NbPt$_2$S$_3$Se$_3$ (space group Cm, monoclinic)
functional: r²SCAN+D3(BJ)
mean bond length between the Nb site and its 6 nearest neighbours: 2.565 angstrom

Ca$_2$HfNbN$_4$ (space group P2/m, monoclinic)
functional: DFT (r2SCAN)
mean bond length between the Nb site and its 6 nearest neighbours: 2.191 angstrom

Mg2Nb2IBr7 (space group Cm)
functional: r²SCAN+D3(BJ)
mean bond length between the Nb site and its 6 nearest neighbours: 2.730 angstrom

gadolinium niobate (space group P2/c, monoclinic)
functional: DFT-PBEsol
mean bond length between the Nb site and its 6 nearest neighbours: 2.024 angstrom